{"compound": "K2HgZnF6", "space_group": "Fm-3m", "method": "HSE06", "calculated minimum direct band gap [eV]": 3.72, "calculated Eg^SOC [eV]": 3.65, "calculated minimum vertical band gap in the presence of SOC [eV]": 3.65}